Computed values

a shorted capacitor of tetragonal (P4mm) PbZr0.5Ti0.5O3 (001) between Ir(001) electrodes (17 cation planes thick, ending in (Zr,Ti)O2, ordered alloy, fcc Ir strained to fit the film, abrupt single-domain model) was studied in LDA on r2SCAN+rVV10 geometries (remark: the same calculation in r2SCAN+rVV10 missed its lab check; carriers spilled into the film in r2SCAN+rVV10, so barriers and fields reflect a pinned band edge, not the interface; includes any change in the interface's bonding), where its change in electron barrier height on polarisation reversal (pointing away from the electrode minus towards it) equals 1.05 eV.
The etch step (*N)2(*NH)SiF + HCl(g) → (*N)2SiClF···*NH2 (HCl adding across the Si-N back bond (to *NH)) on β-Si3N4(0001) with 6.0 OH and 6.0 NH per nm² (1.50 nm² cell) was studied in HSE06-D3(BJ)//r2SCAN+rVV10 (remark: not checked against measurements; the surface is metastable, as it has a lower form), where its binding energy of the reactant to the surface (negative if bound) equals -0.36 eV.
A C atom (in CO; bonded to O, and to Ge of the surface) of reacted W(CO)6 (split into C5O5W (on Ge) and CO (on Ge)) on bare Ge(100) in the p(2×2) buckled-dimer reconstruction (at a coverage of 0.78/nm²) was studied in r2SCAN on r2SCAN+rVV10 geometries (remark: other products may be lower; less sure, as electrons probably drifted into a level that the hole pulls down), where its Q_Bader of C (final state, incl. core-hole charge) equals 0.24 e and its screening electrons gained by the adsorbate with the core hole (Bader count, which overstates charge transfer) equals 0.84.
W-on-Hf substitution near the interface between an amorphous HfO2 overlayer and a WS2 monolayer (2.3 Å into the amorphous HfO2 from interface 1, at a site bonded to 6 O, Fermi level at the VBM of monolayer WS2, against bcc W and hcp Hf) was studied in r2SCAN+rVV10 (remark: one site in one model; not checked against measurements), where its formation energy of the defect with charge q = +1 equals 3.94 eV and its formation energy of the defect with charge q = 0 equals 6.40 eV.
The etch step (*Si)SiF3 + Br(g) → *Si• + SiBrF3(g) (Br• breaking the last Si-Si back bond; once the site has reacted with 2 F2) on Si(100)-(2×1), with one F on each dimer atom (1.18 nm² cell) was studied in r2SCAN+rVV10 (remark: this method missed its lab check on barriers; a barrierless path may exist; semilocal DFT tends to lower or remove radicals' barriers), where its activation energy from the adsorbed state equals 0.31 eV.
An O atom (bonded to 2 Ga and 1 Zn; 2.87 Å from the defect) at interstitial H (charge +1; as a hydroxyl; nearest metals Ga at 2.4 Å, Zn at 2.5 Å, Zn at 2.6 Å, Ga at 2.8 Å and Ga at 3.1 Å) in a-GaZnO (Ga:Zn = 2:1) was studied in r2SCAN meta-GGA (remark: not checked against measurements; a learned potential made the glass; without the cell's charged background, about 0.2 eV higher per unit of positive charge; with the core hole its sign may differ), where its initial-state ΔBE(O 1s) vs. the O mean in the defect-free film equals 0.31 eV and its O 1s BE shift (initial state only, same atom, defective minus pristine) equals 0.20 eV.
wurtzite AlN co-doped with Be (16.7% of cation sites) and Ge (16.7% of cation sites) (σ = 0, Al32Be8Ge8N48 SQS (one configuration), homogeneous P reversal, wurtzite → h-BN-like → inverted wurtzite) was studied in r2SCAN meta-GGA (remark: the same calculation in r2SCAN+rVV10 missed its lab check; real films switch at far lower fields), where its ideal coercive field from the steepest point of the switching energy profile, forward equals 36.0 MV/cm and its Ec (intrinsic, max. path slope, backward) equals 35.4 MV/cm.
Within LAK on r2SCAN geometries, an O atom (bonded to 3 In and 1 Ga; 3.96 Å from the defect) at an O vacancy (charge +2; the missing O was bonded to 3 In and 1 Zn; nearest metals In at 2.3 Å, In at 2.3 Å, Zn at 2.5 Å, In at 2.5 Å and Ga at 3.4 Å) in amorphous phase of In-Ga-Zn-O with 3:2:1 cation stoichiometry (remark: such values missed their lab check; a learned potential made the glass; includes a lasting rearrangement of the glass) is found to have a nuclear quadrupole coupling constant C_Q of ¹⁷O of -2.71 MHz.
In adatom on freestanding pristine 1H-WSe2 monolayer, biaxially stretched by 4% was studied in r2SCAN+rVV10 (remark: not checked against measurements), where its permeation barrier across the sheet, referenced to the landing site equals 3.69 eV.
Within HSE06 hybrid DFT, a regular silicon-silicon bond near the interface of SiO2 with (001) silicon (structural model 2) (1.9 Å into the Si from interface 1, total charge 0, reaction: Si-Si + NH3 → Si-NH2 + H-Si) (remark: one path at one site in one model; an end point may not be fully relaxed; more than one step, with one saddle converged; the path dips below its start; not checked against measurements) is found to have a forward activation energy of 1.88 eV.
Within DD-RSH-CAM, palladium substituting for zinc in ordered Mg0.5Zn0.5Se [P-4m2] (ordered alloy) (remark: less sure for a partly filled d or f shell; a charge may not be stable) is found to have a transition level ε(-/2-) measured from the VBM of 3.65 eV and a transition level ε(-/2-) measured down from the CBM of 0.10 eV.
the aqueous equilibrium [TeO(C2O4)(OH)3]⁻ + C2H2O4 ⇌ [TeO(C2HO4)2(OH)3]⁻ (ligand, in any protonation state: oxalate) was studied in ωB97M-V/SMD//B3LYP-D4 with 12 explicit outer waters (remark: not checked against measurements, and ωB97M-V/SMD's mean absolute error on binding constants is 2.5 log units), where its decadic logarithm of Keq at 25 °C equals -6.0 and its ΔG°_rxn(25 °C) equals 34.4 kJ mol⁻¹.
grain boundary diffusion of O along the Σ5 (310)[001] symmetric tilt grain boundary in fcc Au was studied in RPBE (remark: the same calculation in r2SCAN missed its lab check), where its energy of the segregated solute minus that at its most stable site in bulk Au equals -0.51 eV.
A pair made of gallium substituting for magnesium and scandium substituting for magnesium in MgO (magnesia) [Fm-3m] (charge -1, spin 1/2, about C2v symmetry, nucleus: O with 5 Mg at 2.04 to 2.15 Å and 1 Ga at 2.19 Å, 4.54 Å from the atom with the most spin, mean of 2 alike) was studied in DD-PBE0 on HSE06 geometries, where its ¹⁷O A_iso equals 11.4 MHz, its ¹⁷O anisotropic hfi parameter (A∥ − a)/2 equals 1.05 MHz, its eQV_zz/h at the ¹⁷O nucleus equals -0.64 MHz and its Voronoi spin population of the atom equals -0.007 electrons.
Interstitial titanium in zinc blende cadmium(II) telluride (chemical potentials referenced to the elemental phases) was studied in HSE06 hybrid DFT (remark: a lower state may be missing; a hybrid suits this metal reservoir poorly; not checked against measurements), where its defect formation energy at mid-gap equals 0.47 eV, its equilibrium charge state for a mid-gap Fermi level equals 2 e, its formation energy at the VBM for charge state +3 equals -1.34 eV, its formation energy at the VBM for charge state +2 equals -1.11 eV and its formation energy at the VBM for charge state +1 equals 0.06 eV.
Within DD-PBE0 on HSE06 geometries, Os on Ti's site in rutile TiO2 [P42/mnm] (charge +2, spin 1, about C2h symmetry, nucleus: Ti with 6 O at 1.92 to 2.01 Å, 3.6 Å from the atom with the most spin, mean of 2 alike) (remark: hardly checked against measurements for such a metal) is found to have an isotropic part of the ⁴⁷Ti hyperfine tensor of -1.18 MHz and a dipolar hyperfine constant T for ⁴⁷Ti (A∥ = a_iso + 2T) of -0.23 MHz.
The reaction Hf-O + H2S → Hf-SH + H-O of one molecule with one Hf-O bond in amorphous phase of HfO2 (single reaction site picked for a low TS: breaking bond 2.12 Å, first shell of attacked Hf 7 O, first shell of leaving O 3 Hf, angles to the bond at leaving atom 103° and 141°) was studied in rev-vdW-DF2 on r2SCAN+rVV10 geometries (remark: barely checked against measurements; a learned potential made the glass; other bonds change too; probably about 0.2 eV too low, to judge by coupled cluster on molecules; the search is unsure in glasses with a metal; the attacked bond doesn't fully break; a higher saddle may lie on the way), where its ETS (vs. free gas + empty glass) equals 1.37 eV and its activation energy Ea from the lowest-energy pre-reaction state at the bond equals 0.90 eV.
one Sn adatom at the A step of Rh(111), the step with a square microfacet was studied in transition-state theory on r2SCAN+rVV10 with PBEsol's prefactor (remark: this method missed its lab check on barriers; the slab's magnetism may be an artefact; the prefactor is assumed, and may be tenfold off), where its exchange rate per path for step descent at 25 °C equals 1.4 s⁻¹, its exchange rate per path for step descent at 100 °C equals 370 s⁻¹, its exchange rate per path for step descent at 250 °C equals 210000 s⁻¹ and its exchange rate per path for step descent at 400 °C equals 7.2e+06 s⁻¹.
The etch step (*O)2Si(OH)2 + HF(g) + NH3(g) → (*O)2SiF(OH) + H2O(g) + NH3(g) (HF replacing OH, with NH3 as the proton's relay) on silanol-terminated alpha-quartz SiO2 (0001) surface, 9.7 OH nm⁻², all geminal (1.44 nm^2 surface supercell) was studied in ωB97M-V//r2SCAN+rVV10 with a CCSD(T) cluster correction (remark: not checked against measurements), where its net reaction energy including product desorption, relative to the separated reactants equals -0.10 eV, its reaction energy before product desorption, relative to the separated reactants equals -0.77 eV and its E_des of both gaseous products equals 0.67 eV.
the gas-phase dissociative ionization e⁻ + BMe2(NC4H8) → BMe2⁺ + NC4H8 + 2 e⁻ (ligand: pyrrolidino) was studied in ωB97M-V//ωB97X-D3(BJ) (remark: not checked against measurements), where its reaction threshold energy from thermochemistry at 0 K equals 11.23 eV.
Palladium substituting for zinc in ordered ZnSe0.25S0.75 [P-43m] (ordered alloy, at the chemical-potential limit that minimizes the defect formation energy, μ_Pd = -0.58 eV and μ_Zn = -1.5 eV referenced to the elements) was studied in r2SCAN with HSE06 band edges (remark: not checked against measurements), where its formation energy at the VBM for charge state +1 equals 1.12 eV, its formation energy at the VBM for charge state 0 equals 1.76 eV, its formation energy at the VBM for charge state -1 equals 3.35 eV, its formation energy at the VBM for charge state -2 equals 5.94 eV and its defect formation energy at mid-gap equals 1.76 eV.
A pair made of fluorine substituting for oxygen and strontium substituting for lanthanum in rhombohedral perovskite lanthanum aluminum oxide (lowest-energy configuration for each charge state) was studied in DD-r2SCAN (remark: rough, as the host's stress is far from linear; the supercell may bias an open shell's anisotropy; depends on the cell's size; not checked against measurements), where its lowest principal value of the elastic dipole tensor for q = +1, EF = E_VBM (positive = expansive) equals -7.3 eV, its second-largest principal value of the elastic dipole tensor Pij at q = +1 with the Fermi level at the valence band edge (positive sign for expansion) equals 2.6 eV and its most positive principal value of the elastic dipole tensor for charge state +1, Fermi level pinned at the VBM (positive for an expansive defect) equals 10.4 eV.
A periodically ordered alloy containing 1 Sb_Mo per 16 Mo lattice sites in Mo (molybdenum) [Im-3m] (Mo15Sb (Pm-3m), neutral cell, [100] uniaxial tension with lateral and shear stresses relaxed) was studied in r2SCAN meta-GGA, where its ε_trans along [010] at ε_axial = +13.7% equals -4.1 %, its ε_trans along [010] at ε_axial = +15% equals -4.6 % and its ε_trans along [010] at ε_axial = +17.5% equals -5.6 %.
Chromium substituting for tin in cassiterite (stannic oxide) (charge 0, spin 1, about D2h symmetry, nucleus: Cr with 6 O at 1.93 to 1.96 Å, part of the defect and with the most spin) was studied in PBEsol on HSE06 geometries (remark: transition-metal guests' couplings missed their lab check; the orbital term is left out, and may be large), where its A_iso(⁵³Cr) equals 27.0 MHz and its chromium-53 anisotropic hyperfine coupling T (A∥ = a_iso + 2T) equals -8.92 MHz.